DFT results

Formula; Symmetry; Case; Theory; Energy relative to the Imm2 ordering with 29% unlike pairs [meV per atom]
In7P5As2; #44; Imm2-ordered, unlike-pair fraction 48%; PET-OMat-S (machine-learned potential); -0.256